DFT results

With r²SCAN+rVV10, we obtain for one N2 molecule in amorphous-phase Nb2O5 (at one cell's bottleneck, in a ring of 5 Nb and 5 O atoms, centred 1.98 Å from the nearest atom of the undisturbed glass, closest contact N to O 2.29 Å, at the transition state) (remark: a learned potential made the glass; bonds of the glass change) a net charge of the molecule from Bader analysis of -0.09 e, a guest molecule bond length of 1.117 Å, a largest single-atom displacement of the glass network of 0.74 Å, a glass strain energy of 1.14 eV and a residual E_strain (gas removed) of 0.11 eV.